[PBEsol+DMFT] YScPd2 in Fm-3m, on the lattice of YScCu2: calculated band gap = 0.00 eV
[DFT (r2SCAN)] strontium aluminum iron oxide (Sr₆AlFeO₂) in Fm3̄m, cubic, -1% [111] uniaxial strain: calculated band gap = 0.00 eV